First-principles data

When B_Sn in ordered inverse spinel zinc orthostannate (P4_122, #91) is calculated with HSE06 hybrid DFT (remark: a charge may not be stable; not checked against measurements), the zero-phonon energy for electron capture at a centre of charge 0 is 2.07 eV, the Franck-Condon shift dFC for capture of an electron by a center of charge 0 is 1.22 eV, the avg. phonon energy (e⁻ capture at q = 0) is 48 meV, the lower bound on the electron–phonon coupling strength (Huang–Rhys S) for electron capture at defect charge 0 is 25.4, the classical activation energy for non-radiative electron capture by a centre of charge 0 is 0.15 eV and the free-to-bound emission peak (radiative electron capture, initial q = 0) is 0.85 eV.